DFT (r2SCAN) gives hexagonal LaPtP (space group P6₃/mmc) a relative energy of the half-Heusler phase of 466 meV/atom.